Formula & Symmetry & System & Method & Result \\
\hline
NiSi2 & - & B step (close-packed, with a triangular microfacet) on the (111) surface, fluorite structure, unreconstructed, terrace ending in a whole Si-Ni-Si layer, one layer high, from the vicinal (221) surface with terraces 11.0 Å wide, lowest-energy edge termination in PBEsol at midway chemical potentials, whose least coordinated atom is Ni with 6 neighbours, stoichiometric & PBEsol & step relaxation energy per period (unrelaxed minus relaxed) 158 meV; excess broken bonds over the flat terrace per repeat unit of the step edge (bond length ≤ 2.80 Å) 1.33; periodicity L along the step direction 3.81 Å; h$_{step}$ 3.11 Å \\
Cu & Fm-3m & step along [1-10] on the (110) surface, unreconstructed, one layer high, from the vicinal (5 5 -1) surface with terraces 8.9 Å wide & PBEsol & step relaxation energy per period (unrelaxed minus relaxed) 3 meV; excess broken bonds over the flat terrace per repeat unit of the step edge (bond length ≤ 3.03 Å) 0.0; periodicity L along the step direction 2.52 Å; h$_{step}$ 1.26 Å \\
Ru (ruthenium) & P6$_3$/mmc & [1$\bar{2}$10] step (for a miscut toward (10$\bar{1}$0)) on the (10$\bar{1}$1) surface, single-height step modelled by the stepped (40$\bar{4}$3) surface without reconstruction, terraces 18.2 Å across ending in two closely spaced planes, edge termination ranked second in stability by PBEsol, whose most undercoordinated atom is 6-coordinate Ru & PBEsol & step relaxation energy per period (unrelaxed minus relaxed) 79 meV; excess broken bonds over the flat terrace per repeat unit of the step edge (bond length ≤ 3.15 Å) 2.62; periodicity L along the step direction 2.69 Å; h$_{step}$ 2.04 Å \\
Mo (molybdenum) & Im$\bar{3}$m & step edge parallel to [1$\bar{1}$0] between (110) terraces, one atomic layer in height, derived from (3 3 $\bar{2}$) without reconstruction, steps separated by terraces of width 4.7 Å & PBEsol & step relaxation energy per period (unrelaxed minus relaxed) 401 meV; excess broken bonds over the flat terrace per repeat unit of the step edge (bond length ≤ 3.25 Å) 4; periodicity L along the step direction 4.42 Å; h$_{step}$ 2.21 Å \\
CoSi2 & - & open step along [11-2] on the (111) surface, fluorite structure, unreconstructed, terrace ending in a whole Si-Co-Si layer, one layer high, from the vicinal (375) surface with terraces 9.4 Å wide, second lowest-energy edge termination in PBEsol at midway chemical potentials, whose least coordinated atom is Si with 5 neighbours, stoichiometric & PBEsol & step relaxation energy per period (unrelaxed minus relaxed) 115 meV; excess broken bonds over the flat terrace per repeat unit of the step edge (bond length ≤ 2.76 Å) 4; periodicity L along the step direction 6.51 Å; h$_{step}$ 3.07 Å \\
RuAl (ruthenium aluminide) & Pm$\bar{3}$m & step (edge ∥ [011]) on the (100) surface (Al termination), from the stepped (2 $\bar{1}$ 1) surface with 4.2 Å wide terraces, stoichiometric unreconstructed steps one layer high, edge termination most favoured by PBEsol at the middle of the chemical potential range, with 6-coordinate Al as its most undercoordinated atom & PBEsol & step relaxation energy per period (unrelaxed minus relaxed) -179 meV; excess broken bonds over the flat terrace per repeat unit of the step edge (bond length ≤ 3.09 Å) 6; periodicity L along the step direction 4.21 Å; h$_{step}$ 2.98 Å \\
NiAl & Pm-3m & step along [011] on the Al-ended (100) surface, unreconstructed, one layer high, from the vicinal (2 -1 1) surface with terraces 4.0 Å wide, lowest-energy edge termination in PBEsol at midway chemical potentials, whose least coordinated atom is Al with 6 neighbours, stoichiometric & PBEsol & step relaxation energy per period (unrelaxed minus relaxed) 158 meV; excess broken bonds over the flat terrace per repeat unit of the step edge (bond length ≤ 2.98 Å) 6; periodicity L along the step direction 4.05 Å; h$_{step}$ 2.86 Å \\
MoSi$_2$ (molybdenum disilicide) & - & step edge parallel to [1$\bar{1}$1] between (110) terraces, C11b structure, unreconstructed, one layer high, from the vicinal (3 2 -1) surface with terraces 9.8 Å wide, third lowest-energy edge termination in PBEsol at midway chemical potentials, whose least coordinated atom is Mo with 5 neighbours, with 1 fewer Si atom per period than the crystal and its terraces would have & PBEsol & step relaxation energy per period (unrelaxed minus relaxed) 194 meV; excess broken bonds over the flat terrace per repeat unit of the step edge (bond length ≤ 3.13 Å) 4; periodicity L along the step direction 4.52 Å; h$_{step}$ 2.26 Å \\